Calculated properties

crystal, case, theory, remark, "lg of the substrate-to-substrate uptake rate ratio, Ru(0001) divided by SiO2, T = 150 °C", "lg of the substrate-to-substrate uptake rate ratio, Ru(0001) divided by SiO2, T = 250 °C", "lg of the substrate-to-substrate uptake rate ratio, Ru(0001) divided by SiO2, T = 350 °C"
bare Ru(0001) versus amorphous SiO2 with 4.1 OH per nm², "initial uptake of pentakis(dimethylamido)tantalum after the inhibitor aniline (100 Pa; a layer with a one-molecule gap in each cell wherever it stays), precursor at 10 Pa", transition-state theory on r2SCAN+rVV10 (no better than guessing on published processes), "this method missed its lab check on sticking probabilities; first steps on ideal surfaces, not a film's selectivity; one patch of a glass that a learned potential made; the slab has a lower form; this approach missed its lab check on selectivity; uptake on Ru(0001) may be too high", 0.0, -0.4, -1.7